When GaMgPt2 [P4/mmm, #123] is calculated with HISS+SOC, the calculated energy band gap is 0.00 eV.